Calculated properties

With r²SCAN+rVV10, we obtain for rhombohedral BaCs6Br8 (R-3) a mean atomic volume of 45 Å³/atom.